Computed values

r²SCAN with HSE06 band edges predicts that S on O's site in HfZrO4 (P-1) (an ordered alloy, on the 2i site with 1 Hf + 2 Zr + 1 O neighbours at a mean 2.20 Å) (remark: an unsure finite-size correction; the host's gap may be too narrow) has a transition level (+6/+4) above Ev of 1.09 eV, a transition level (+6/+4) below Ec of 4.29 eV, a transition level (+4/+2) above Ev of 1.43 eV and a transition level (+4/+2) below Ec of 3.95 eV.
hybrid DFT (HSE06) gives Au on Hf's site in monoclinic HfO2 (P21/c) (net spin 0 μB at charge +1 and 1 μB at charge 0, in a metastable form at charge 0) (remark: one charge is never the lowest (negative U)) a donor level (+1/0) above Ev of 1.69 eV and a donor ionization energy (+1/0) of 4.03 eV.
hybrid DFT (HSE06) predicts that Se on N's site in beta-Si3N4 (P63/m) (on the N site with 3 Si neighbours at a mean 1.73 Å, net spin 1 μB at charge 0 and 0 μB at charge -1) (remark: one charge is never the lowest (negative U)) has an acceptor ionization energy (0/−1) of 3.56 eV and an acceptor level (0/−1) below Ec of 2.20 eV.
dielectric-dependent range-separated hybrid r²SCAN gives C atom occupying the N lattice site of a freestanding h-BN single layer (remark: such values missed their lab check) a donor level (+1/0) above Ev of 0.36 eV, an ε(+1/0) vs. vacuum of -7.48 eV, an acceptor ionization energy (0/−1) of 4.33 eV and an ε(0/-1) vs. vacuum of -3.51 eV.
r²SCAN+rVV10 on r²SCAN geometries gives an extra Mg atom in amorphous MgAl2O4 (mean over cells' lowest sites) (remark: not checked against measurements; a learned potential made the glass; charge or spin leaves the guest in some cells; a charge between them is left out, as it didn't stay on the guest) a transition level (+2/0) above Ev of 3.53 eV.
HSE06 on r²SCAN geometries predicts that Ru_i in amorphous La2O3 (energetically preferred site of each cell, arithmetic mean over cells) (remark: not checked against measurements; a learned potential made the glass; this method may prefer other sites) has a transition level (+4/+3) above Ev of 1.25 eV, a triple donor level (+3/+2) above Ev of 2.41 eV, a double donor level (+2/+1) above Ev of 3.12 eV and a donor level (+1/0) above Ev of 3.28 eV.
DD-RSH-CAM predicts that an interstitial arsenic atom in Si2CN4 (silicon carbodiimide nitride) (No. 41) (remark: a lower state may be missing; the carriers may be the host's own; a charge may not be stable; this method missed its lab check) has a double acceptor level (−1/−2) above Ev of 5.35 eV, a double acceptor level (−1/−2) below Ec of 2.12 eV, a triple acceptor level (−2/−3) above Ev of 6.19 eV and a triple acceptor level (−2/−3) below Ec of 1.28 eV.
DD-PBE0 on r²SCAN geometries predicts that Cu_i in a-SiCN:H ([H] = 39 at.%) (energetically preferred site of each cell, arithmetic mean over cells) (remark: not checked against measurements; the glass is a bond-switching model; an electronic state is unsure) has a double donor level (+2/+1) above Ev of 0.25 eV.
r²SCAN+rVV10 with HSE06 band edges + a hydrogenic model with r²SCAN's band mass predicts that boron substituting for cadmium in cadmoselite (cadmium selenide) (remark: spin-orbit coupling matters here, and is left out; this method missed its lab check) has a donor level (+1/0) above Ev of 1.57 eV and a donor ionization energy (+1/0) of 0.02 eV.
r²SCAN with HSE06 band edges gives an interstitial carbon atom in tetragonal zirconia (remark: a lower state may be missing; the host's gap may be too narrow) a transition level (+4/+2) above Ev of 3.54 eV, a transition level (+4/+2) below Ec of 2.17 eV, a transition level (+2/0) above Ev of 3.81 eV and a transition level (+2/0) below Ec of 1.90 eV.
G₀W₀@r²SCAN + r²SCAN relaxation energies gives an interstitial zinc atom in sapphire (alumina) (remark: a lower state may be missing; the host's gap may be too narrow; not converged with the cell's size; not checked against measurements) a transition level (+2/0) above Ev of 7.56 eV and a transition level (0/−2) above Ev of 8.53 eV.
hybrid DFT (HSE06) gives monolayer puckered SnSe (free-standing) containing In_Sn (remark: one charge is never the lowest in HSE06 (negative U); such values missed their lab check) a donor level (+1/0) above Ev of 0.71 eV, a donor ionization energy (+1/0) of 0.89 eV, an ε(+1/0) vs. vacuum of -4.07 eV, an acceptor ionization energy (0/−1) of 0.61 eV, an acceptor level (0/−1) below Ec of 0.99 eV and an ε(0/-1) vs. vacuum of -4.17 eV.
hybrid DFT (HSE06) predicts that Sn on As's site in zinc-blende GaAs (F-43m) (in its lowest form at each charge) has an acceptor ionization energy (0/−1) of 0.21 eV, a ∂(ε(0/-1) − E_VBM)/∂P of -1 meV/GPa and a pressure dependence of the (0/-1) level depth below EC, d(EC − ET)/dP of 118 meV/GPa. Experimentally, GaAs (F-43m) has a defect level above the valence band of 171 meV (for Sn, acceptor on As site).
r²SCAN with HSE06 band edges predicts that an interstitial chlorine atom in ferroelectric lithium tantalate (No. 161) (remark: a lower state may be missing; an unsure finite-size correction; the host's gap is unsure; the guest may have taken a host atom's site) has a transition level (+5/+3) above Ev of 0.94 eV and a transition level (+5/+3) below Ec of 4.50 eV.
DD-RSH-CAM gives an interstitial fluorine atom in B-tantalum pentoxide (remark: a lower state may be missing; the guest may have taken a host atom's site; this method missed its lab check) a triple donor level (+3/+2) above Ev of 1.98 eV, a triple donor level (+3/+2) below Ec of 3.67 eV, a double donor level (+2/+1) above Ev of 2.31 eV, a double donor level (+2/+1) below Ec of 3.35 eV, a transition level (+1/−1) above Ev of 2.83 eV and a transition level (+1/−1) below Ec of 2.83 eV.
PBEsol on r²SCAN geometries gives Co_i in amorphous Al2O3 (energetically preferred site of each cell, arithmetic mean over cells) (remark: not checked against measurements; a learned potential made the glass) a double donor level (+2/+1) above Ev of 1.95 eV.
G₀W₀@r²SCAN + r²SCAN relaxation energies gives lead substituting for zinc in wurtzite zinc oxide (remark: spin-orbit coupling matters here, and is left out; the host's gap may be too narrow; not converged with the cell's size; not checked against measurements) a double donor level (+2/+1) above Ev of 1.17 eV and a donor level (+1/0) above Ev of 1.72 eV.
hybrid DFT (HSE06) predicts that an interstitial manganese atom in zinc blende Si0.5Ge0.5 (No. 216) (ordered alloy, ground-state structure in each charge state) (remark: the spin is unsure; not checked against measurements) has a donor level (+1/0) above Ev of 0.99 eV, a ∂(ε(+1/0) − E_VBM)/∂P of -23 meV/GPa and a pressure dependence of the (+1/0) level depth below EC, d(EC − ET)/dP of 5 meV/GPa.
DD-RSH-CAM predicts that an interstitial ruthenium atom in alpha-calcium fluoride (remark: a lower state may be missing; less sure for a partly filled d or f shell; the host's gap may be too wide; this method missed its lab check) has a triple donor level (+3/+2) above Ev of 5.76 eV, a triple donor level (+3/+2) below Ec of 7.59 eV, a double donor level (+2/+1) above Ev of 6.92 eV, a double donor level (+2/+1) below Ec of 6.42 eV, a donor level (+1/0) above Ev of 10.83 eV and a donor ionization energy (+1/0) of 2.52 eV.
hybrid DFT (HSE06) predicts that an interstitial oxygen atom in wurtzite gallium nitride (total magnetization (μB): 1 for q = -1, 0 for q = -2, metastable minimum for q = -2) (remark: one charge is never the lowest (negative U)) has a double acceptor level (−1/−2) above Ev of 2.56 eV and a double acceptor level (−1/−2) below Ec of 0.66 eV.
hybrid DFT (HSE06) gives gallium substituting for lead in tetragonal lead titanate (No. 99) (remark: the host's gap is unsure; not checked against measurements) a transition level (+1/−1) above Ev of 2.22 eV and a transition level (+1/−1) below Ec of 0.92 eV.
PBEsol on r²SCAN geometries predicts that an extra In atom in amorphous SiOₓ with x = 1.5 (mean over cells' lowest sites) (remark: not checked against measurements; the glass is a bond-switching model; charge or spin leaves the guest in some cells; a charge between them is left out, as it didn't stay on the guest; inside a band) has a transition level (+3/+1) above Ev of -0.96 eV.
r²SCAN with HSE06 band edges gives germanium substituting for phosphorus in zinc blende gallium phosphide (remark: this method missed its lab check) an acceptor ionization energy (0/−1) of 0.26 eV and an acceptor level (0/−1) below Ec of 2.00 eV. When GaP (F-43m) is measured, the defect level above the valence band is 0.265 eV (for Ge, acceptor) and the defect level above the valence band is 257 meV (for Ge, acceptor).
r²SCAN+rVV10 + spin-orbit coupling gives Te_P substitutional impurity in free-standing 2D black phosphorus (phosphorene) (remark: such values missed their lab check) a donor level (+1/0) above Ev of 0.15 eV, a donor ionization energy (+1/0) of 0.89 eV, an ε(+1/0) vs. vacuum of -5.05 eV, an acceptor ionization energy (0/−1) of 1.15 eV, an acceptor level (0/−1) below Ec of -0.12 eV and an ε(0/-1) vs. vacuum of -4.05 eV.